Computed values

* Si substituting for Ti at the (101) twin boundary in C54 TiSi2, one antisite atom per 0.80 nm², with a the shortest axis and c the longest: RPBE (remark: not checked against measurements) segregation energy from a substitutional site in bulk TiSi2 (negative if bound) (most stable site) -0.52 eV
* S substituting for Si at the coincidence interface of C54 TiSi2(001) with Si-terminated 3C-SiC(111), substituting on the most open Si site, one solute atom per 0.59 nm², matched at 3:7 surface cells, rotated by 10.7°, SiC strained by 1.6% and 1%, with a the shortest axis and c the longest: r²SCAN (remark: not checked against measurements; an idealized interface, with no sites tried inside the SiC) segregation energy from a substitutional site in bulk TiSi2 (negative if bound) 0.05 eV
* Cl substituting for Si at the coincidence interface of C54 TiSi2(001) with Ti-terminated TiN(111), substituting on the most open Si site, one solute atom per 1.38 nm², matched at 7:19 surface cells, rotated by 4.2°, TiN strained by -3.1% and -3.6%, with a the shortest axis and c the longest: r²SCAN (remark: not checked against measurements; an idealized interface, with no sites tried inside the TiN; may not be fully relaxed; the host has moments that may be an artifact; the interface was relaxed in a higher electronic state) segregation energy from a substitutional site in bulk TiSi2 (negative if bound) -0.87 eV